Computed values

* bare (100)-oriented copper surface, Si atom (in C6H16NSi; bonded to 2 H and N, and to 4 Cu of the surface) of reacted SiH3(NiPr2) (split into C6H16NSi (on Cu) and H (on Cu)), coverage 0.99 per nm²: PBEsol ΔSCF on r²SCAN+rVV10 geometries (remark: its lab check passed, but had no case like this; other products may be lower) core-level Si 2p3/2 binding energy (from the Fermi level, calibrated to one measured line) 100.18 eV
* hexagonal BN, Be at the B position (Be_B), at the measured lattice, charge 0, spin 1/2, about C2v symmetry, nucleus: N with 3 B at 1.44 to 1.45 Å, 2.45 Å from the atom with the most spin, mean of 2 alike: HSE isotropic ¹⁴N hyperfine coupling a 1.89 MHz, axial ¹⁴N hyperfine coupling b (A∥ = a + 2b) 2.54 MHz, quadrupole coupling eQVzz/h of ¹⁴N -0.46 MHz, field-gradient asymmetry η 0.70, net spin on the atom (in its Voronoi cell) 0.048 electrons, net s spin on the atom (in its PAW sphere) 0.001 electrons